First-principles data

rhombohedral IrRh4 [R-3m] by r2SCAN -> density of states N(E) averaged over approximately EF ± 0.2 eV 1.189 states/eV per atom
orthorhombic DyNiSi2 [Cmcm] by PBEsol (remark: not the ground state) -> density of states N(E) averaged over approximately EF ± 0.2 eV 1.894 states/eV per atom, near-EF spin polarization -79.85 %, largest on-site spin moment 4.760 μB
tetragonal TiPtAu [I4mm] by rVV10 -> density of states N(E) averaged over approximately EF ± 0.2 eV 0.496 states/eV per atom, Fermi velocity averaged over the Fermi surface 3.886 10⁵ m/s
hexagonal La3IrSn3Ge2 (10-10) [P-62m], 19.8 Å film by r2SCAN (remark: doubtful: the cells may differ in a second way, such as a distortion that only some of them made, so their differences needn't come from the stated change) -> density of states N(E) averaged over approximately EF ± 0.2 eV 0.399 states/eV per atom
tetragonal LaZnSi (110) [I4_1md], 4.5 Å film by HSE06 -> density of states N(E) averaged over approximately EF ± 0.2 eV 0.482 states/eV per atom
hexagonal IrNi5 (10-10) [P-62m], 15.0 Å film by HSE03 -> density of states N(E) averaged over approximately EF ± 0.2 eV 0.254 states/eV per atom, near-EF spin polarization -14.20 %, largest on-site spin moment 1.238 μB
trigonal Ni2Ga2Al (11-20) [P-3m1], 6.0 Å film by r2SCAN -> density of states N(E) averaged over approximately EF ± 0.2 eV 0.446 states/eV per atom
orthorhombic HfTiAuN (001) [Cmcm], 4.3 Å film by r2SCAN -> density of states N(E) averaged over approximately EF ± 0.2 eV 0.806 states/eV per atom
orthorhombic V2Ni3 (001) [Cmcm], 8.2 Å film by r2SCAN -> density of states N(E) averaged over approximately EF ± 0.2 eV 0.991 states/eV per atom, near-EF spin polarization 20.41 %, largest on-site spin moment 1.338 μB
orthorhombic HoPtSi (100) [Pnma], 3.5 Å film by PBEsol -> density of states N(E) averaged over approximately EF ± 0.2 eV 1.581 states/eV per atom, near-EF spin polarization -57.51 %, largest on-site spin moment 3.515 μB
orthorhombic La3Cu2Sn2 (100) [Immm], 4.4 Å film by PBEsol -> density of states N(E) averaged over approximately EF ± 0.2 eV 0.925 states/eV per atom, near-EF spin polarization 21.38 %, largest on-site spin moment 0.037 μB
trigonal Hf6CN2 [P-31m] by LDA -> density of states N(E) averaged over approximately EF ± 0.2 eV 0.888 states/eV per atom